First-principles data

At the HSE06 (partly with r²SCAN force constants) + T-matrix and Boltzmann transport level, an Al interstitial (Al_i) in IGZO (ZnInGaO4) (R3m, #160) (modeled as ordered, 1 x 10^20 defects per cm^3 of charge +3, ignoring phonon scattering by free carriers, mean over all directions) (remark: the same calculation in r2SCAN missed its lab check on dopants that give free carriers; the defect's scattering is probably a little low; the real, disordered material conducts heat much less well) shows a lattice thermal conductivity at 300 K (with only the defect's force-constant change, as if it had no mass) of 15.0 W/(m K).

According to r²SCAN + T-matrix and Boltzmann transport, a F interstitial (F_i) in 4H-carborundum (4H, q = +1, n_def = 1×10²⁰ cm⁻³, without phonon-carrier scattering, isotropic average) (remark: this method missed its lab check on dopants that give free carriers; the defect's scattering is probably a little low; rough, as an atom is too loosely held to be harmonic) has a lattice thermal conductivity at 300 K (free paths limited by boundaries to 20 nm) of 27.2 W/(m K), a lattice thermal conductivity at 300 K (free paths limited by boundaries to 100 nm) of 64.0 W/(m K) and a lattice thermal conductivity at 300 K (free paths limited by boundaries to 1000 nm) of 130 W/(m K).